DFT results

LAK on r2SCAN geometries predicts that an O atom (bonded to 1 In, 1 Ga and 2 Zn; 3.63 Å from the defect) at an O vacancy holding two H (charge +2; as one H on metal and a hydroxyl; the missing O was bonded to 2 In and 1 Ga; nearest metals Ga at 1.8 Å, In at 2.4 Å, Zn at 2.9 Å, In at 3.0 Å and In at 3.7 Å) in melt-quenched amorphous InGaZnO4 (quench rate 270 K/ps) (remark: such values missed their lab check; a learned potential made the glass) has a quadrupole coupling C_Q of ¹⁷O of -2.82 MHz.
r2SCAN+rVV10 gives HfCl4 adsorbed on a full inhibitor layer of bis(dimethylamino)dimethylsilane (bound by SiMe2(NMe2)2 + H* → SiC4H12N* + C2H7N; 2.1 per nm²) on non-crystalline SiO2 with 4.1 surface OH groups per square nanometer (1.45 nm² cell) (remark: one patch of a glass that a learned potential made; the slab has a lower form) a shortest distance from the molecule's Cl to the surface's H of 2.38 Å, a shortest distance from the molecule's Hf to an inhibitor's N of 2.51 Å, a shortest distance from the molecule's Hf to the surface's O of 2.29 Å, a height of the precursor's Hf above the undisturbed layer's top heavy atom of -0.4 Å and a net Bader charge of the adsorbed molecule of -0.09 e.